Computed values

We ran r2SCAN+rVV10 on HfMoSe2Te2 (P3m1) and found that its softest optical mode frequency at q = 0 (negative if unstable) is 23.37 1/cm. When InHf2N (R-3m, rhombohedral) is calculated with MACE-MPA-0 (machine-learned potential) (remark: without LO-TO splitting), the top zone-centre optical mode is 353 1/cm. We ran DFT-r2SCAN on Al2B3N5 (Imm2, orthorhombic) (under biaxial strain of -2% in the (001) plane) and found that its softest optical mode frequency at q = 0 (negative if unstable) is 246.9 1/cm, its average lattice thermal conductivity at room temperature is 125.4 W m⁻¹ K⁻¹ and its mean κ_lat of the monoisotopic crystal at room temperature is 130.8 W m⁻¹ K⁻¹. When TaNb2TiC3 (R3m, rhombohedral) is calculated with PBEsol+DMFT, the long-time d-shell moment in the paramagnet (maximum over sites) is 0.149 μ_B, the largest instantaneous d-electron local moment is 1.703 μ_B and the ratio of the quasiparticle effective mass to the band mass is 1.105.